Calculated properties

Formula, Functional, Remark, Result
P3121 Te(10-10) on Fm-3m K2PtCl6(111), r2SCAN+rVV10 with HSE06 band edges, -, valence offset (film less substrate) 2.64 eV; conduction offset (film less substrate) 0.123 eV
CaCd₂As₂(0001)/SrH₂(001) junction, r2SCAN+rVV10, -, work of separation 0.855 J/m²; shortest distance across 1.94 Å; interface dipole 1.42 eV
PtF₄(100)/FeP₂(010) junction, r2SCAN+rVV10, -, work of separation 2.78 J/m²; shortest distance across 1.54 Å; interface dipole 5.86 eV
La contact on In₂AsP(110), r2SCAN with HSE06 band edges, this method failed a lab check: a barrier's change between two contacts on one III–V crystal; this method failed a lab check: a barrier's change between two nitrides or other such compounds on Si or Ge, electron barrier 0.0487 eV; hole barrier 0.702 eV
Zn0.8125Mg0.1875Se/Zn0.4375Cd0.5625S0.4375Se0.5625 on InP(001), HSE06 with spin–orbit coupling, -, electron barrier from the first layer into the second -0.471 eV; hole barrier from the first layer into the second 0.122 eV; theoretical first layer's gap 2.27 eV; theoretical second layer's gap 1.92 eV
BaO(100)/CuAlS₂(110) junction, r2SCAN+rVV10, -, work of separation 0.990 J/m²; shortest distance across 1.73 Å; interface dipole -3.02 eV
"film of ZnSiO₃(110) on TiO₂(100) [P4₂/mnm], lattice match 2", r2SCAN+rVV10 with HSE06 band edges, -, valence offset (film less substrate) -0.658 eV; conduction offset (film less substrate) 1.52 eV
"Al₀.₆₂₅In₀.₃₇₅P/Al₀.₉₃₇₅In₀.₀₆₂₅As, (110) orientation, at the in-plane lattice constant of GaAs", HSE06 with spin–orbit coupling, -, electron barrier from the first layer into the second 0.0303 eV; hole barrier from the first layer into the second -0.325 eV; theoretical first layer's gap 2.19 eV; theoretical second layer's gap 1.90 eV
film of MgSiAs₂(101) on InGaO₃(11-20), r2SCAN+rVV10 with HSE06 band edges, -, valence offset (film less substrate) 2.38 eV; conduction offset (film less substrate) 0.837 eV
Cm AlGa3N4(010) [wurtzite (11-20)] on F-43m BeTe(110), r2SCAN+rVV10, -, work of separation 0.999 J/m²; shortest distance across 1.57 Å; interface dipole -0.000359 eV
P4/mmm MnIr(112) on Pm-3m TmMg(110), r2SCAN+rVV10, -, work of separation 3.89 J/m²; shortest distance across 2.72 Å; contact potential 0.448 eV
R-3m RbTbSe2(0001) on Fm-3m SrO(100), r2SCAN+rVV10, -, work of separation 0.215 J/m²; shortest distance across 2.91 Å; interface dipole -0.368 eV
I-42d ZnGeAs2(110) on Fm-3m SrTe(100), r2SCAN+rVV10, -, work of separation 0.390 J/m²; shortest distance across 2.69 Å; interface dipole 1.36 eV
PrMg₂(100)/Cu₂ZnSiTe₄(001) junction, r2SCAN+rVV10, -, shortest distance across 2.70 Å; interface dipole -1.37 eV
Im-3m Mo(111) on P63mc PbI2(0001), r2SCAN+rVV10, -, shortest distance across 2.98 Å; interface dipole 0.236 eV
LaYO₃(001)/HoNiSb(110) junction, r2SCAN+rVV10, -, work of separation 2.05 J/m²; shortest distance across 1.95 Å; interface dipole -2.21 eV